Calculated properties

Task: estimate the DFT (PBEsol) result for the (01-12) surface of HfNb3C4 (P-3m1).
Answer: workfunction 4.8 eV

Task: estimate the r2SCAN meta-GGA result for the (0001) face of RhRuTc6Y4 (P-3m1, #164).
Answer: workfunction 2.7 eV